1. cubic Ba2ZrTiO6 in No. 225: DFT (PBE) (remark: without LO-TO splitting) highest phonon wavenumber at q = 0 (without LO–TO splitting) 740 cm-1